Ti8PdZn3 in P4/mmm by r2SCAN → plasma energy ħω_p 3.32 eV, square root of the mean-square Fermi velocity 2.88 ×10⁵ m/s, electrical resistivity times electron MFP 14.1 ×10⁻¹⁶ Ω m², min. plasma freq. 2.14 eV, Drude plasma energy (maximum over directions) 3.77 eV, ρ0λ along the best axis 11.0 ×10⁻¹⁶ Ω m²
CrMnGaC (chromium manganese gallium carbide) in P6₃mc by r2SCAN → plasma energy ħω_p 1.11 eV, square root of the mean-square Fermi velocity 1.53 ×10⁵ m/s, electrical resistivity times electron MFP 70.2 ×10⁻¹⁶ Ω m², min. plasma freq. 0.83 eV, Drude plasma energy (maximum over directions) 1.22 eV, ρ0λ along the best axis 58.3 ×10⁻¹⁶ Ω m²
Y6AuP2Se3 in C2/m by r2SCAN → plasma energy ħω_p 2.36 eV, square root of the mean-square Fermi velocity 3.21 ×10⁵ m/s, electrical resistivity times electron MFP 32.2 ×10⁻¹⁶ Ω m², min. plasma freq. 1.70 eV, Drude plasma energy (maximum over directions) 2.69 eV, ρ0λ along the best axis 26.2 ×10⁻¹⁶ Ω m²
Ru₂SiB₂ in I4/mmm by r2SCAN → plasma energy ħω_p 2.42 eV, square root of the mean-square Fermi velocity 3.47 ×10⁵ m/s, electrical resistivity times electron MFP 36.0 ×10⁻¹⁶ Ω m², min. plasma freq. 2.21 eV, Drude plasma energy (maximum over directions) 2.51 eV, ρ0λ along the best axis 28.2 ×10⁻¹⁶ Ω m²
Zr₃PtAl₃Si₂ (zirconium platinum aluminum silicide) in P-62m by r2SCAN → plasma energy ħω_p 3.17 eV, square root of the mean-square Fermi velocity 3.18 ×10⁵ m/s, electrical resistivity times electron MFP 18.2 ×10⁻¹⁶ Ω m², min. plasma freq. 2.50 eV, Drude plasma energy (maximum over directions) 3.46 eV, ρ0λ along the best axis 16.3 ×10⁻¹⁶ Ω m²
intermetallic CaIrZn₂ in Cmcm by r2SCAN → plasma energy ħω_p 4.14 eV, square root of the mean-square Fermi velocity 5.13 ×10⁵ m/s, electrical resistivity times electron MFP 16.7 ×10⁻¹⁶ Ω m², min. plasma freq. 3.21 eV, Drude plasma energy (maximum over directions) 4.69 eV, ρ0λ along the best axis 14.6 ×10⁻¹⁶ Ω m²
intermetallic Ti₂Cu₂Zn in Cmmm by r2SCAN → plasma energy ħω_p 4.69 eV, square root of the mean-square Fermi velocity 4.31 ×10⁵ m/s, electrical resistivity times electron MFP 9.91 ×10⁻¹⁶ Ω m², min. plasma freq. 2.81 eV, Drude plasma energy (maximum over directions) 6.54 eV, ρ0λ along the best axis 5.45 ×10⁻¹⁶ Ω m²
intermetallic FeCoNiAl in F-43m by r2SCAN → plasma energy ħω_p 6.80 eV, square root of the mean-square Fermi velocity 6.77 ×10⁵ m/s, electrical resistivity times electron MFP 9.80 ×10⁻¹⁶ Ω m², degree of transport spin polarisation 89 %